We ran r²SCAN on Ni₂CoSc₄ in R-3m and found that its bulk modulus is 89 GPa.

When Co2NiPt in P4/mmm is calculated with r²SCAN, the bulk modulus is 224 GPa.